First-principles data

Crystal; Space group; Method; Remark; Highest-frequency Γ mode without LO–TO splitting [1/cm]
MgZnGe2O6; R3; rigid-ion Morse (force field); without LO-TO splitting; 865